Computed values

Q: What does DFT-HSE06 give for bismuth oxyselenide (Bi$_{2}$O$_{2}$Se) (space group I4/mmm, tetragonal)?
A: The calculated widest gap near the Fermi level is 1.134 eV and the calculated gap between filled and empty levels is 1.134 eV.

Task: estimate the HSE06+D3(BJ) result for HfTi2SnS8 (space group P3m1).
Answer: calculated widest gap near the Fermi level 0.999 eV and calculated gap between filled and empty levels 0.999 eV

Q: What does r²SCAN+rVV10 give for AuCoO2 (space group R-3m)?
A: The calculated widest gap near the Fermi level is 0.554 eV and the calculated gap between filled and empty levels is 0.554 eV.

Task: estimate the DFT-HSE06 result for a neutral missing O atom (VO) in CaRu$_{2}$O$_{6}$ (space group P$\bar{3}$1m, trigonal) (27-atom cell) (remark: doubtful: the cells may be in different spin or electronic states, so their differences needn't come from the stated change).
Answer: calculated widest gap near the Fermi level 1.144 eV and calculated gap between filled and empty levels 1.144 eV

Q: What does HISS give for an As-for-O substitution (AsO) (next to 2 Cd and 2 Zn) in CdZn$_{4}$O$_{5}$ (space group Imm2, orthorhombic) (1 in 15)?
A: The calculated widest gap near the Fermi level is 1.502 eV, the calculated gap between filled and empty levels is 1.502 eV, the net spin moment of the cell is 1 μB and the largest spin moment on one atom is 0.362 μB.

Q: What does HSEsol give for KAsSeO$_{6}$ (space group P312, trigonal)?
A: The calculated widest gap near the Fermi level is 4.687 eV and the calculated gap between filled and empty levels is 4.687 eV.

Q: What does DFT-HSE06 give for Zn substituting for Cd (site 3 of 5) in MgCd5S4Te2 (space group Cm) (1 in 15)?
A: The calculated widest gap near the Fermi level is 1.730 eV and the calculated gap between filled and empty levels is 1.730 eV.

Task: estimate the BLYP result for an In-for-Pb substitution (InPb) (next to 6 Se) in Pb$_{5}$S$_{2}$Se$_{3}$ (space group C2/m, monoclinic) (1 in 15).
Answer: calculated widest gap near the Fermi level 0.515 eV and calculated gap between filled and empty levels 0.000 eV

Q: What does DFT-r2SCAN give for a neutral O vacancy (10-fold site) in Ba3SiO5 (space group P-43m) (36-atom cell)?
A: The calculated widest gap near the Fermi level is 3.226 eV and the calculated gap between filled and empty levels is 0.000 eV.

Measurements on AgGaSe2 (I-42d) find a band gap of 1.8 eV (chalcopyrite, 298 K, direct).
Q: What does DD-r²SCANH give for chalcopyrite AgGaSe2 (space group I-42d)?
A: The calculated widest gap near the Fermi level is 1.550 eV and the calculated gap between filled and empty levels is 1.550 eV.

Q: What does DFT-HSE06 give for a Zn-for-In substitution (ZnIn) in InGa$_{3}$P$_{4}$ (space group Amm2, orthorhombic) (1 in 4)?
A: The calculated widest gap near the Fermi level is 1.853 eV and the calculated gap between filled and empty levels is 0.000 eV.

Task: estimate the DFT-PBEsol result for a Ru-for-Ca substitution (RuCa) in calcium wolframate (CaWO$_{4}$) (space group I4$_{1}$/a, tetragonal) (25% Ru) (remark: doubtful).
Answer: calculated widest gap near the Fermi level 0.587 eV

Task: estimate the DD-r²SCANH result for a K-for-Na substitution (KNa) (4-fold site) in Na$_{10}$SrSn$_{12}$ (space group I$\bar{4}$3m, cubic) (1 in 20).
Answer: calculated widest gap near the Fermi level 1.222 eV and calculated gap between filled and empty levels 1.222 eV

When undoped GeSe2 (amorphous) is measured, the optical gap is 2.2 eV (optical absorption).
Task: estimate the DFT-r2SCAN result for a Pb-for-Ge substitution (PbGe) in germanium(IV) selenide (GeSe$_{2}$) (space group I$\bar{4}$2d, tetragonal) (1 in 10).
Answer: calculated widest gap near the Fermi level 1.329 eV and calculated gap between filled and empty levels 1.329 eV

Task: estimate the DFT-HSE06 result for Sc$_{5}$In$_{2}$AlN$_{8}$ (space group C222, orthorhombic).
Answer: calculated widest gap near the Fermi level 1.917 eV and calculated gap between filled and empty levels 1.917 eV

Q: What does DFT-HSE06 give for a Ba-for-Rb substitution (BaRb) in Rb$_{2}$TeO$_{2}$F$_{4}$ (space group I4/m, tetragonal) (1 in 8)?
A: The calculated widest gap near the Fermi level is 4.747 eV and the calculated gap between filled and empty levels is 0.000 eV.

Q: What does DFT-HSE06 give for a Sn-for-Al substitution (SnAl) in CuHg$_{2}$AlTe$_{4}$ (space group Pmn2$_{1}$, orthorhombic) (1 in 4)?
A: The calculated widest gap near the Fermi level is 0.447 eV and the calculated gap between filled and empty levels is 0.000 eV.

Measurements on undoped SnS2 (CdI2 type, P-3m1) find a band gap of 2.22 eV (single crystal, 300 K, indirect, allowed transitions, optical absorption).
Q: What does LDA+U give for an Ag-for-Sn substitution (AgSn) (site 1 of 2) in stannic sulfide (SnS$_{2}$) (space group R$\bar{3}$m, rhombohedral) (1 in 12) (remark: doubtful)?
A: The calculated widest gap near the Fermi level is 0.217 eV.

Q: What does DFT-HSE06 give for PdZnF$_{6}$ (space group R$\bar{3}$, rhombohedral)?
A: The calculated widest gap near the Fermi level is 3.812 eV and the calculated gap between filled and empty levels is 3.812 eV.

Task: estimate the HSE12 result for Na2GeO3 (space group Cm).
Answer: calculated widest gap near the Fermi level 5.422 eV and calculated gap between filled and empty levels 5.422 eV

Q: What does BLYP give for Mg$_{2}$CdZn$_{3}$Te$_{6}$ (space group P1, triclinic)?
A: The calculated widest gap near the Fermi level is 1.359 eV and the calculated gap between filled and empty levels is 1.359 eV.

Task: estimate the SCAN+rVV10 result for a S-for-O substitution (SO) (3-fold site) in M-fergusonite lutetium orthoniobate (1 in 16).
Answer: calculated widest gap near the Fermi level 2.894 eV and calculated gap between filled and empty levels 2.894 eV

Measurements on undoped TiS2 (CdI2 type, P-3m1) find a band gap of 0.3 eV (single crystal).
Q: What does vdW-DF2 give for an I-for-S substitution (IS) in 1T-titanium disulphide (1 in 18)?
A: The calculated widest gap near the Fermi level is 0.230 eV and the calculated gap between filled and empty levels is 0.000 eV.

Q: What does DFT-HSE06 give for a neutral missing N atom (VN) (site 1 of 4) in Sn$_{3}$Si$_{3}$N$_{8}$ (space group C2, monoclinic) (28-atom cell)?
A: The calculated widest gap near the Fermi level is 1.263 eV, the calculated gap between filled and empty levels is 0.829 eV, the net spin moment of the cell is 1 μB and the largest spin moment on one atom is 0.146 μB.